Calculated properties

Calculations on AgNbSi$_2$ [P4/nmm, no. 129] with PET-OMat-S (machine-learned potential) yield a mean atomic volume of 15.9 Å³ per atom.
With PBEsol0, we obtain for HfLaSbO$_6$ [P312, no. 149] (+0.5% biaxial strain in the (11-20) plane) a computed lowest direct bandgap of 5.854 eV and a median ħω of optical transitions of 11.41 eV.
With r2SCAN, we obtain for Bi$_2$Sr$_4$S [I4/mmm, no. 139] a computed E$_g$ of 0.85 eV.
With DD-RSH-CAM, we obtain for C7H5Br2NO2 [P-1] a computed E$_g$ of 5.20 eV.